Compound	Symmetry	Method	ΔHf [eV per atom]
Ca2Y2AgAuSe2Te4	Amm2	PBEsol	-1.24